First-principles data

* W2MoReS8 (#187): PBE+D3(BJ) lattice parameter a 3.149 Å, length of lattice vector c 24.07 Å, calculated density 7.284 g/cm^3, mean distance to the closest neighbouring atom 2.402 Å, shortest bond length from S to its first coordination sphere 2.395 Å, maximum distance from S to its first-shell neighbors 2.408 Å
* Mg2GeSiO6 (R3): DFT (PBE) lattice parameter a 4.901 Å, length of lattice vector c 13.77 Å, calculated density 4.266 g/cm^3, mean distance to the closest neighbouring atom 1.867 Å
* Hg2STe (P3m1), -1% biaxial strain in the (0001) plane: r2SCAN meta-GGA lattice parameter a 4.384 Å, length of lattice vector c 14.60 Å, calculated density 7.664 g/cm^3, mean distance to the closest neighbouring atom 2.657 Å, shortest bond length from Te to its first coordination sphere 2.788 Å, maximum distance from Te to its first-shell neighbors 2.836 Å
* ScYO3 (R3c), -0.75% uniaxial strain along [0001]: r2SCAN meta-GGA lattice parameter a 5.580 Å, length of lattice vector c 14.30 Å, calculated density 4.698 g/cm^3, mean distance to the closest neighbouring atom 2.104 Å, shortest bond length from O to its first coordination sphere 2.072 Å, maximum distance from O to its first-shell neighbors 2.359 Å [observed: unstrained ScYO3 (perovskite, Pnma): density 4.931 g/cm³ (from unit-cell volume)]
* ordered Mg0.4Zn0.6O (#44), -1% biaxial strain in the (010) plane: DFT (PBEsol) lattice parameter a 3.200 Å, unit-cell edge length b 16.24 Å, length of lattice vector c 4.514 Å, calculated density 4.597 g/cm^3, mean distance to the closest neighbouring atom 1.963 Å, shortest bond length from Zn to its first coordination sphere 1.964 Å
* KScHf2O6 (#38), at 15 GPa: r2SCAN meta-GGA lattice parameter a 7.979 Å, unit-cell edge length b 5.526 Å, length of lattice vector c 5.689 Å, calculated density 7.111 g/cm^3, mean distance to the closest neighbouring atom 2.053 Å, shortest bond length from O to its first coordination sphere 1.967 Å
* Ti4AgCu3 (#38), -1% biaxial strain in the (001) plane: DFT (PBEsol) lattice parameter a 3.080 Å, unit-cell edge length b 6.188 Å, length of lattice vector c 12.06 Å, calculated density 7.078 g/cm^3, mean distance to the closest neighbouring atom 2.586 Å, shortest bond length from Ag to its first coordination sphere 2.647 Å
* AgMnRhO4 (#74): PBE+U lattice parameter a 6.075 Å, unit-cell edge length b 6.292 Å, length of lattice vector c 9.094 Å